First-principles data

crystal, method, result
NbFeSb half-Heusler, PBE+U, local spin moment on Nb 0.00 μ_B; local spin moment on Fe 0.00 μ_B
A15 Nb3Au, revTPSS, local spin moment on Nb 0.00 μ_B